DFT results

Within DFT-r2SCAN, Cu$_{2}$Au$_{5}$ (#15) is found to have a (ρλ)_max (worst transport axis) of 11.2 ×10⁻¹⁶ Ω m².

MgNiGa$_{4}$ (#63) was studied in DFT-r2SCAN, where its (ρλ)_max (worst transport axis) equals 17.3 ×10⁻¹⁶ Ω m².

SrGa2 (Imma) was studied in DFT-r2SCAN, where its (ρλ)_max (worst transport axis) equals 59.4 ×10⁻¹⁶ Ω m².

Within DFT-r2SCAN, FePdAgAu (#99) is found to have a (ρλ)_max (worst transport axis) of 13.4 ×10⁻¹⁶ Ω m² and a degree of spin polarization of the current of 60 %.

Within DFT-r2SCAN, Ba$_{2}$Pd$_{4}$InAs$_{3}$ (#115) is found to have a (ρλ)_max (worst transport axis) of 40.0 ×10⁻¹⁶ Ω m².

BaCaZn$_{2}$ (#38) was studied in DFT-r2SCAN, where its (ρλ)_max (worst transport axis) equals 73.0 ×10⁻¹⁶ Ω m² and its degree of spin polarization of the current equals 4 %.

As2Te (P-3m1) was studied in r2SCAN+rVV10, where its (ρλ)_max (worst transport axis) equals 235 ×10⁻¹⁶ Ω m².

Within DFT-r2SCAN, SrCaZn$_{3}$ (#63) is found to have a (ρλ)_max (worst transport axis) of 21.3 ×10⁻¹⁶ Ω m².

Li$_{3}$Cd$_{2}$PtO$_{6}$ (#12) was studied in DFT-r2SCAN, where its (ρλ)_max (worst transport axis) equals 66.3 ×10⁻¹⁶ Ω m² and its degree of spin polarization of the current equals -98 %.

Within r2SCAN+rVV10, Ba$_{3}$Pd$_{2}$Sb$_{4}$ (#12) is found to have a (ρλ)_max (worst transport axis) of 75.8 ×10⁻¹⁶ Ω m².

Within DFT-r2SCAN, Rb$_{2}$AcF$_{6}$ (#71) is found to have a (ρλ)_max (worst transport axis) of 220 ×10⁻¹⁶ Ω m² and a degree of spin polarization of the current of -100 %.

MgIn$_{12}$Bi$_{6}$ (#166) was studied in r2SCAN+rVV10, where its (ρλ)_max (worst transport axis) equals 22.1 ×10⁻¹⁶ Ω m².

LaThNi2 (P21/m) was studied in DFT-r2SCAN, where its (ρλ)_max (worst transport axis) equals 18.1 ×10⁻¹⁶ Ω m².

Within DFT-r2SCAN, Hf$_{2}$VRu$_{5}$B$_{2}$ (#127) is found to have a (ρλ)_max (worst transport axis) of 27.2 ×10⁻¹⁶ Ω m².

LaRh3SiB (Cmcm) was studied in DFT-r2SCAN, where its (ρλ)_max (worst transport axis) equals 54.7 ×10⁻¹⁶ Ω m².

Within DFT-r2SCAN, Mn$_{5}$Rh$_{6}$Zn (#71) is found to have a (ρλ)_max (worst transport axis) of 31.4 ×10⁻¹⁶ Ω m².

Within DFT-r2SCAN, Sr$_{2}$Y$_{2}$Ge$_{2}$O (#139) is found to have a (ρλ)_max (worst transport axis) of 441 ×10⁻¹⁶ Ω m².

Within DFT-r2SCAN, Y$_{6}$Ir$_{2}$Ge (#71) is found to have a (ρλ)_max (worst transport axis) of 50.6 ×10⁻¹⁶ Ω m².

Within DFT-r2SCAN, Sr$_{2}$RhAgC (#123) is found to have a (ρλ)_max (worst transport axis) of 71.1 ×10⁻¹⁶ Ω m².

Within DFT-r2SCAN, Ba$_{2}$BiCuO$_{6}$ (#139) is found to have a (ρλ)_max (worst transport axis) of 585 ×10⁻¹⁶ Ω m².

Within DFT-r2SCAN, Ti2AgAl (P4/mmm) is found to have a (ρλ)_max (worst transport axis) of 16.4 ×10⁻¹⁶ Ω m² and a degree of spin polarization of the current of -10 %.

Nd$_{2}$Zn$_{15}$Ge$_{2}$ (#166) was studied in DFT-r2SCAN, where its (ρλ)_max (worst transport axis) equals 22.7 ×10⁻¹⁶ Ω m².

Within DFT-r2SCAN, VFe$_{2}$Pt$_{6}$ (#69) is found to have a (ρλ)_max (worst transport axis) of 21.5 ×10⁻¹⁶ Ω m² and a degree of spin polarization of the current of 28 %.

Within DFT-r2SCAN, Zr$_{2}$Al$_{4}$C$_{5}$ (#166) is found to have a (ρλ)_max (worst transport axis) of 118 ×10⁻¹⁶ Ω m².